Simulation summary

DFT-r2SCAN gives Sc2Fe3Sn (P-3m1) (no spin) a volume of 15.1 Å³/atom.

DFT-r2SCAN gives V2NiIn5 (P4/mbm) a volume of 19.0 Å³/atom.

r²SCAN+rVV10 gives Cs2HgS2 (cesium mercury sulfide) (C2/m, No. 12) a calculated band gap of 2.47 eV.

DFT-r2SCAN predicts that intermetallic Mn2CoZn (P4mm, No. 99) has a volume of 13.0 Å³/atom.

DFT-r2SCAN predicts that Sr2TeO5 (C2/c, No. 15) has a calculated direct gap E_g^dir of 2.79 eV.

DFT-r2SCAN gives NaCu2O4 (sodium copper oxide) (I4_1/a, No. 88) a maximum local moment m_max of 0.19 μB, a spontaneous magnetization of 0.15 T, a magnitude of the spin polarisation P at the Fermi energy of 100 % and an energy advantage of parallel spin alignment over the best alternative arrangement of 6 meV per magnetic atom.

r²SCAN+U+rVV10 gives BiV3O6 (bismuth vanadium oxide) (Cc, No. 9) a formation enthalpy of -2.19 eV/atom.

DFT-r2SCAN gives Nb3V2Te4 (C2/m) a formation enthalpy of -0.47 eV/atom.

r²SCAN+rVV10 predicts that Nb3SbS6 (Amm2, No. 38) has a density of 4.62 g/cm³, an E_compound − E_competing phases of 27 meV/atom, a cohesion energy of 5.26 eV/atom and a density of states at the Fermi energy of 0.32 per eV per atom.

DFT-r2SCAN predicts that intermetallic NbMnBe2 (R-3m, No. 166) has a B_0 of 136 GPa.

DFT-r2SCAN gives TaSiO4 (Pmma) a total magnetic moment per atom of 0.00 μB per atom.

DFT-r2SCAN gives BaCrRuH7 (barium chromium ruthenium hydride) (P4_2/mmc, No. 131) a density of 4.42 g/cm³, an E_compound − E_competing phases of 127 meV/atom and a cohesion energy of 3.01 eV/atom.